{"compound": "aminated monoclinic HfO2(001), with 3.8 bridging NH2 and 3.8 bridging OH per nm², then modified (added HCl: 5.7 per nm²)", "system": "recoil ejection of Cl from the surface, kick along the outward normal to the Cl atom, which has no covalent bonds to the surface and lies 0.08 Å below the highest atom, 1.06 nm² cell at 0 K", "method": "r2SCAN molecular dynamics", "remark": "not checked against measurements", "outward kinetic energy left to the ClH(NH3) once it has escaped (estimated after a recoil of 1.33 eV) [eV]": 0.15, "outward kinetic energy left to the ClH(NH3) once it has escaped (estimated after a recoil of 1.511 eV) [eV]": 0.39, "outward kinetic energy left to the ClH(NH3) once it has escaped (estimated after a recoil of 1.951 eV) [eV]": 0.68, "outward kinetic energy left to the ClH(NH3) once it has escaped (estimated after a recoil of 3.251 eV) [eV]": 1.25, "outward kinetic energy left to the ClH(NH3) once it has escaped (estimated after a recoil of 4.483 eV) [eV]": 1.93, "outward kinetic energy left to the Cl(NH4) once it has escaped (estimated after a recoil of 5.554 eV) [eV]": 2.33}